Computed values

Calculations on PdZn2 (C2/c) with r2SCAN yield a width of the photon-energy range with hyperbolic dispersion of 0.00 eV and a mean imaginary dielectric constant ε₂ due to interband transitions at wavelengths of 800 to 2500 nm of 23. Calculations on Sr2Ag2Sn (P4/mbm) with r2SCAN yield a width of the photon-energy range with hyperbolic dispersion of 0.00 eV and a mean imaginary dielectric constant ε₂ due to interband transitions at wavelengths of 800 to 2500 nm of 34. Calculations on BaPdAuIn (R3m) with r2SCAN yield a width of the photon-energy range with hyperbolic dispersion of 0.00 eV and a mean imaginary dielectric constant ε₂ due to interband transitions at wavelengths of 800 to 2500 nm of 23. With r2SCAN, we obtain for YCu4ZnGa2 (R-3m) a width of the photon-energy range with hyperbolic dispersion of 0.00 eV and a mean imaginary dielectric constant ε₂ due to interband transitions at wavelengths of 800 to 2500 nm of 44.